DFT results

| Formula | Space group | Case | Theory | Remark | Result |
|---|---|---|---|---|---|
| Al11N12Na | P1 | close pair | r²SCAN | - | M_tot per cell 4 μ_B; maximum local spin moment 0.672 μ_B |
| ordered Sn0.5Si0.5O2 | Cmmm | vanadium substitutional on tin, 1 in 4 | HSE | - | theoretical largest gap near EF 3.085 eV; theoretical gap between the highest occupied and lowest unoccupied levels 3.085 eV; M_tot per cell 1 μ_B; maximum local spin moment 0.872 μ_B |
| NdP5 | P21/m | - | HSE | - | magnetic moment 0.50 μB per atom |
| (010)-oriented SbSc3Se2 surface | C2/c | 5.9 Å film | GGA-PBEsol | - | work function 3.87 eV |
| CsSiP2O7F | P21 | Sn substituting for P (site 2 of 2), 1 in 8 | r2SCAN+D3(BJ) | - | theoretical largest gap near EF 4.033 eV; theoretical gap between the highest occupied and lowest unoccupied levels 0.441 eV |
| (11-20)-oriented LaSeTeTl surface | R3m | 11.2 Å film | rSCAN | - | conduction band minimum below the vacuum level 3.00 eV |
| cubic cesium cadmium trichloride | - | neutral interstitial hydrogen atom (H_i), 35-atom cell, from the pure elements | TM | doubtful: it includes the strain energy of another functional's geometry | formation energy E_f 1.94 eV |
| RhCo3Pt | - | (11-20) film, about 8 Å thick, with Cu for the outermost Rh | GGA-PBEsol | - | magnetic moment 1.22 μB per atom |
| MgTe5Y4 | I4/m | neutral yttrium monovacancy (V_Y), 30-atom cell, from the pure elements | r²SCAN | - | formation energy E_f 0.24 eV |
| RhTa4V3 | P4/mmm | tungsten substitutional on tantalum (W_Ta), 1 in 16 | PET-OMat-S (machine-learned potential) | - | energy of substitution 0.18 eV |
| Fe3Mn3Ni4Pt2 | P2/m | neutral platinum antisite on the manganese site (Pt_Mn) (next to 4 Mn, 6 Ni and 2 Pt), 36-atom cell | r²SCAN | - | electronic DOS in a window of about ±0.4 eV centered on the Fermi energy 0.580 states/eV per atom; DOS spin polarization near EF -31.93 %; M_tot per cell 41.94 μ_B; maximum local spin moment 3.778 μ_B |
| In3O2Sr9 | P-3m1 | - | PBEsol+D3(BJ) | - | electronic DOS in a window of about ±0.4 eV centered on the Fermi energy 0.815 states/eV per atom |